We ran LAK on r2SCAN geometries on an O atom (bonded to 1 In, 2 Ga and 1 Zn; 3.28 Å from the defect) at interstitial H (charge -1; as a hydroxyl; nearest metals Zn at 2.5 Å, Zn at 2.6 Å, In at 2.6 Å, In at 2.8 Å and Ga at 2.9 Å) in amorphous InGaZnO<sub>4</sub> (a-InGaZnO<sub>4</sub>) (remark: such values missed their lab check; a learned potential made the glass; metals trap two of the electrons, and in HSE06 such forms are almost never as stable as charge +1; includes a lasting rearrangement of the glass) and found that its NQCC C_Q for ¹⁷O is -2.08 MHz.
When an O atom (bonded to 2 In and 1 Zn; 3.41 Å from the defect) at an O vacancy holding one H (charge +1; as H on metal; the missing O was bonded to 2 In, 1 Ga and 1 Zn; nearest metals Zn at 2.0 Å, In at 2.1 Å, Ga at 2.3 Å, In at 2.5 Å and Zn at 3.2 Å) in amorphous oxide with a metal composition of In:Ga:Zn = 3:1:2 is calculated with HSE06 on r2SCAN geometries (remark: such values missed their lab check; a learned potential made the glass), the NQCC C_Q for ¹⁷O is 5.63 MHz.
When an O atom (bonded to 3 In and 1 Zn; 2.66 Å from the defect) at an O vacancy (charge +2; the missing O was bonded to 2 In and 1 Zn; nearest metals In at 2.2 Å, Zn at 2.4 Å, In at 2.4 Å, In at 3.1 Å and Zn at 3.2 Å) in amorphous oxide with a metal composition of In:Ga:Zn = 2:1:1 is calculated with LAK on r2SCAN geometries (remark: such values missed their lab check; a learned potential made the glass), the NQCC C_Q for ¹⁷O is -2.86 MHz.
When an O atom (bonded to 1 In and 2 Ga; 3.16 Å from the defect) at interstitial H (charge +1; as a hydroxyl; nearest metals In at 2.4 Å, In at 2.6 Å, In at 2.7 Å, In at 2.7 Å and Ga at 2.9 Å) in amorphous indium-gallium oxide (2:1 In:Ga) is calculated with HSE06 on r2SCAN geometries (remark: such values missed their lab check; a learned potential made the glass), the NQCC C_Q for ¹⁷O is 4.83 MHz.
We ran LAK on r2SCAN geometries on an O atom (bonded to 1 In and 2 Ga; 2.53 Å from the defect) at an O vacancy holding two H (charge 0; as two H on metals; the missing O was bonded to 3 Ga; nearest metals Ga at 2.0 Å, Ga at 2.0 Å, Ga at 2.5 Å, Ga at 3.2 Å and Ga at 3.6 Å) in amorphous indium-gallium oxide (1:5 In:Ga) (remark: such values missed their lab check; a learned potential made the glass) and found that its NQCC C_Q for ¹⁷O is 5.58 MHz.
When an O atom (bonded to 2 Ga and 1 Zn; 3.96 Å from the defect) at interstitial H (charge -1; as a hydroxyl; nearest metals Zn at 2.4 Å, Ga at 2.4 Å, Ga at 2.9 Å, Ga at 3.1 Å and Ga at 3.6 Å) in amorphous Ga-Zn oxide (Ga:Zn = 5:1) is calculated with LAK on r2SCAN geometries (remark: such values missed their lab check; a learned potential made the glass; metals trap two of the electrons, and in HSE06 such forms are almost never as stable as charge +1; includes a lasting rearrangement of the glass), the NQCC C_Q for ¹⁷O is 4.67 MHz.
We ran HSE06 on r2SCAN geometries on an O atom (bonded to 1 In, 1 Ga and 2 Zn; 3.06 Å from the defect) at an O vacancy (charge 0; the missing O was bonded to 1 In and 3 Ga; nearest metals In at 1.8 Å, Ga at 2.0 Å, Ga at 2.3 Å, Ga at 2.3 Å and Zn at 3.5 Å) in amorphous oxide with a metal composition of In:Ga:Zn = 2:3:1 (remark: such values missed their lab check; a learned potential made the glass) and found that its NQCC C_Q for ¹⁷O is -3.03 MHz.
We ran HSE06 on r2SCAN geometries on an O atom (bonded to 4 Ga; 3.69 Å from the defect) at interstitial H (charge -1; as H on metal; nearest metals Ga at 1.5 Å, Ga at 2.9 Å, Ga at 2.9 Å, Ga at 3.0 Å and Ga at 3.3 Å) in amorphous Ga<sub>2</sub>O<sub>3</sub> (a-Ga<sub>2</sub>O<sub>3</sub>) (remark: such values missed their lab check; a learned potential made the glass; usually not the lowest form at this charge) and found that its NQCC C_Q for ¹⁷O is -4.63 MHz.
We ran LAK on r2SCAN geometries on an O atom (bonded to 1 In and 3 Zn at 1.91 to 2.12 Å) in amorphous indium-zinc oxide (1:2 In:Zn) (undefected host, quenched structure no. 2) (remark: such values missed their lab check; a learned potential made the glass) and found that its NQCC C_Q for ¹⁷O is 2.11 MHz.
We ran r2SCAN on an O atom (bonded to 4 In; 3.06 Å from the defect) at an O vacancy (charge 0; the missing O was bonded to 1 In and 2 Ga; nearest metals Ga at 1.6 Å, In at 1.6 Å, Ga at 2.7 Å, Ga at 3.0 Å and In at 3.2 Å) in amorphous indium-gallium oxide (1:1 In:Ga) (remark: such values missed their lab check; a learned potential made the glass) and found that its NQCC C_Q for ¹⁷O is 1.51 MHz and its electric field gradient asymmetry parameter is 0.49.
When an O atom (bonded to 4 In; 3.05 Å from the defect) at an O vacancy holding one H (charge -1; as H on metal; the missing O was bonded to 3 In; nearest metals In at 1.8 Å, In at 1.9 Å, In at 2.1 Å, Ga at 3.5 Å and In at 3.7 Å) in amorphous oxide with a metal composition of In:Ga:Zn = 3:1:1 is calculated with HSE06 on r2SCAN geometries (remark: such values missed their lab check; a learned potential made the glass; it may ionize in a larger cell; metals trap two of the electrons, and in HSE06 such forms are almost never as stable as charge +1), the NQCC C_Q for ¹⁷O is 1.63 MHz.
When an O atom (bonded to 4 Zn; 3.66 Å from the defect) at an O vacancy holding one H (charge -1; as H on metal; the missing O was bonded to 4 Zn; nearest metals Zn at 1.4 Å, Zn at 1.6 Å, Zn at 1.8 Å, Zn at 2.2 Å and Zn at 3.6 Å) in amorphous Ga-Zn oxide (Ga:Zn = 1:5) is calculated with r2SCAN (remark: such values missed their lab check; a learned potential made the glass; metals trap two of the electrons, and in HSE06 such forms are almost never as stable as charge +1), the NQCC C_Q for ¹⁷O is -3.04 MHz and the electric field gradient asymmetry parameter is 0.17.
When an O atom (bonded to 1 In, 2 Ga and 1 Zn; 3.55 Å from the defect) at interstitial H (charge -1; as H on metal; nearest metals In at 1.8 Å, In at 2.0 Å, Ga at 2.8 Å, Zn at 3.3 Å and Zn at 3.4 Å) in amorphous oxide with a metal composition of In:Ga:Zn = 4:2:3 is calculated with HSE06 on r2SCAN geometries (remark: such values missed their lab check; a learned potential made the glass; usually not the lowest form at this charge; includes a lasting rearrangement of the glass), the NQCC C_Q for ¹⁷O is 1.87 MHz.
We ran HSE06 on r2SCAN geometries on an O atom (bonded to 1 In, 1 Ga and 1 Zn; 3.96 Å from the defect) at interstitial H (charge -1; as a hydroxyl; nearest metals Zn at 2.5 Å, Zn at 2.6 Å, In at 2.7 Å, In at 2.9 Å and Zn at 2.9 Å) in amorphous oxide with a metal composition of In:Ga:Zn = 2:1:3 (remark: such values missed their lab check; a learned potential made the glass; it may ionize in a larger cell; metals trap two of the electrons, and in HSE06 such forms are almost never as stable as charge +1) and found that its NQCC C_Q for ¹⁷O is 4.96 MHz.
We ran r2SCAN on an O atom (bonded to 2 In and 2 Ga; 2.73 Å from the defect) at an O vacancy holding two H (charge +2; as one H on metal and a hydroxyl; the missing O was bonded to 2 In, 1 Ga and 1 Zn; nearest metals Zn at 2.0 Å, Ga at 2.1 Å, In at 2.5 Å, In at 2.9 Å and Ga at 3.2 Å) in amorphous In-Ga-Zn oxide (In:Ga:Zn = 1:2:1) (remark: such values missed their lab check; a learned potential made the glass) and found that its NQCC C_Q for ¹⁷O is -2.51 MHz and its electric field gradient asymmetry parameter is 0.81.
When an O atom (bonded to 4 In; 3.72 Å from the defect) at an O vacancy (charge 0; the missing O was bonded to 3 In; nearest metals In at 1.9 Å, In at 2.5 Å, In at 2.5 Å, In at 3.1 Å and In at 3.3 Å) in amorphous In-Zn oxide (In:Zn = 5:1) is calculated with HSE06 on r2SCAN geometries (remark: such values missed their lab check; a learned potential made the glass; it may ionize in a larger cell), the NQCC C_Q for ¹⁷O is 2.22 MHz.
We ran r2SCAN on an O atom (bonded to 1 Ga and 3 Zn; 2.92 Å from the defect) at an O vacancy holding two H (charge 0; as two H on metals; the missing O was bonded to 1 Ga and 3 Zn; nearest metals Zn at 2.0 Å, Zn at 2.1 Å, Ga at 2.6 Å, Zn at 2.8 Å and Zn at 3.3 Å) in amorphous oxide with a metal composition of In:Ga:Zn = 1:3:6 (remark: such values missed their lab check; a learned potential made the glass) and found that its NQCC C_Q for ¹⁷O is 3.68 MHz and its electric field gradient asymmetry parameter is 0.56.
We ran r2SCAN on an O atom (bonded to 2 Ga and 1 Zn; 3.32 Å from the defect) at an O vacancy (charge 0; the missing O was bonded to 3 Ga; nearest metals Ga at 1.5 Å, Ga at 1.7 Å, Ga at 2.3 Å, Ga at 3.1 Å and Zn at 3.1 Å) in amorphous oxide with a metal composition of In:Ga:Zn = 1:4:1 (remark: such values missed their lab check; a learned potential made the glass) and found that its NQCC C_Q for ¹⁷O is 5.48 MHz and its electric field gradient asymmetry parameter is 0.66.
We ran HSE06 on r2SCAN geometries on an O atom (bonded to 1 In and 3 Zn; 3.12 Å from the defect) at an O vacancy holding one H (charge -1; as H on metal; the missing O was bonded to 1 Ga and 2 Zn; nearest metals Zn at 1.6 Å, Zn at 1.7 Å, Zn at 2.1 Å, Zn at 2.2 Å and Zn at 3.3 Å) in amorphous oxide with a metal composition of In:Ga:Zn = 1:1:4 (remark: such values missed their lab check; a learned potential made the glass; it may ionize in a larger cell; metals trap two of the electrons, and in HSE06 such forms are almost never as stable as charge +1; includes a lasting rearrangement of the glass) and found that its NQCC C_Q for ¹⁷O is -2.79 MHz.
We ran HSE06 on r2SCAN geometries on an O atom (bonded to 2 In and 1 Zn; 3.69 Å from the defect) at interstitial H (charge +1; as a hydroxyl; nearest metals Zn at 2.4 Å, Zn at 2.4 Å, In at 2.7 Å, In at 3.4 Å and Ga at 3.5 Å) in amorphous oxide with a metal composition of In:Ga:Zn = 2:2:1 (remark: such values missed their lab check; a learned potential made the glass) and found that its NQCC C_Q for ¹⁷O is 6.49 MHz.